{"formula": "Sn substituting for Ru at the Σ3 (112)[1-10] symmetric tilt grain boundary in CsCl-type RuAl", "case": "one solute atom per 0.87 nm²", "xc": "RPBE", "remark": "not checked against measurements", "free-surface minus interface segregation energy per solute atom (Rice-Wang, negative = embrittling), with the most stable site on either fracture surface [eV]": -2.66}
{"formula": "TiO2:Zn (rutile, 2 Zn_Ti + 2 V_O in 8 f.u.)", "case": "most stable configuration found, fully relaxed cell, P1 symmetry, parent rutile axes a ≤ b, monodomain response at 0 K and fixed strain", "xc": "LDA", "remark": "the same calculation in r2SCAN+rVV10 missed its lab check; the rutile cell is probably only metastable; the cell is polar, so this may be a frozen ferroelectric's response; undoped rutile TiO2 comes out much too soft", "dielectric constant along a between fields of ±1 MV/cm": 34.1, "P(1 MV/cm) − P(0) along a in the stiffer sense [μC cm⁻²]": 2.92, "dielectric energy density under 1 MV/cm applied in the less polarizable sense along a [J/cm³]": 1.45, "ΔP_a at E = 1 MV/cm (softer polarity) [μC cm⁻²]": 2.95, "stored energy density ∫E dP from 0 to 1 MV/cm along a, in the softer sense [J/cm³]": 1.47}
{"formula": "atomic Cl adsorbed on hydroxylated monoclinic HfO2(-111), with 2.3 terminal OH and 2.3 bridging OH per nm²", "case": "adsorbate surface density 0.76 × 10¹⁸ m⁻²", "xc": "r2SCAN+rVV10", "adsorbate charge state from Bader charge analysis (net charge, electron gain negative) [e]": -0.45, "ΔE_vac on adsorption [eV]": 0.18, "absolute net spin population of the adsorbate from Hirshfeld analysis [Bohr magnetons]": 0.37}
{"formula": "MoO2Br2 + N2H4 → MoO2(NH2NH)Br + HBr (gas-phase protonolysis)", "xc": "PW6B95-D3(BJ)//ωB97X-D3(BJ)", "remark": "the same calculation in ωB97M-V missed its lab check on activation energies", "enthalpy change at 298 K from the separated reactants to the singlet activated complex of step 2 of 2 [kJ/mol]": 5.0}
{"formula": "an isolated pair of neutral Be and Ni atoms", "case": "lowest electronic state found, head-on collision, by centre-of-mass energy", "xc": "scalar-relativistic Hartree-Fock", "remark": "not checked against measurements", "classical turning point at 3000 eV [Å]": 0.1771}
{"formula": "amorphous phase of InGaZnO4 (3 K/ps quench)", "case": "In atom (bonded to 4 O and 1 H; to 5 O without the defect; 1.91 Å from the defect) at an O vacancy holding two H (charge 0; as two H on metals; the missing O was bonded to 2 In, 1 Ga and 1 Zn; nearest metals Ga at 1.7 Å, Zn at 2.0 Å, In at 2.2 Å, In at 2.6 Å and Zn at 3.3 Å)", "xc": "LAK on r2SCAN geometries", "remark": "such values missed their lab check, which had only other elements; a learned potential made the glass", "¹¹⁵In NQCC (C_Q) [MHz]": 366}
{"formula": "gallium zinc oxide (amorphous, 1 Ga per 1 Zn)", "case": "O atom (bonded to 1 Ga and 3 Zn; to 1 Ga and 2 Zn without the defect; 3.30 Å from the defect) at interstitial H (charge +1; as a hydroxyl; nearest metals Ga at 2.4 Å, Ga at 2.4 Å, Ga at 2.9 Å, Ga at 3.1 Å and Ga at 3.7 Å)", "xc": "HSE06 on r2SCAN geometries", "remark": "such values missed their lab check; a learned potential made the glass; the sign means little, as η is near 1", "electric quadrupole coupling constant C_Q of the O-17 nucleus [MHz]": 3.17}
{"formula": "Al2O3(0001) (α phase, clean surface)", "case": "W atom (in F4W; bonded to 4 F, and to 3 O of the surface) of reacted WF6 (split into F4W (on Al and O) and 2 × F (on Al)), adsorbed at a surface density of 0.73 × 10¹⁴ per cm²", "xc": "r2SCAN+rVV10", "remark": "other products may be lower", "shortest W–F bond [Å]": 1.83, "max. W-F bond distance [Å]": 2.16, "min. W-O bond length (to surface) [Å]": 1.86, "d_max(W–O) to the surface [Å]": 2.12, "z − z(top heavy atom of the adsorbate-free surface) [Å]": 1.4}
{"formula": "amorphous In-Ga-Zn oxide (In:Ga:Zn = 1:1:2)", "case": "O atom (bonded to 2 In, 1 Ga and 1 Zn at 1.89 to 2.36 Å), defect-free, quenched sample 1", "xc": "r2SCAN", "remark": "such values missed their lab check; a learned potential made the glass", "electric quadrupole coupling constant C_Q of the O-17 nucleus [MHz]": 3.88, "quadrupolar asymmetry parameter η_Q": 0.80}
{"formula": "hexafluorobutadiene adsorbed on bare Ge(100), with buckled dimers (p(2×2))", "case": "coverage 0.78 × 10¹⁴ cm⁻², molecular state", "xc": "rev-vdW-DF2//r2SCAN+rVV10", "remark": "the same calculation in r2SCAN+rVV10 missed its lab check", "ΔE_ads (negative means binding) [eV]": -1.78}
{"formula": "the gas-phase ion-pair formation e⁻ + TiCl3(OiPr) → TiCl3⁻ + OiPr⁺ (rearranged) + e⁻", "xc": "r2SCAN-D4//ωB97X-D3(BJ)", "remark": "not checked against measurements", "thermochemical onset at 0 K [eV]": 8.14}
{"formula": "Cl in place of one Si atom 5.3 Å below the Si-terminated ZrSi2(021) surface", "case": "axes c < a < b", "xc": "RPBE on rescaled rev-vdW-DF2 geometries", "remark": "the same calculation in rev-vdW-DF2 missed its lab check on pure metals", "E_sub (Cl from HCl(g) − ½H2(g), Si to Si(s)) [eV]": 2.29}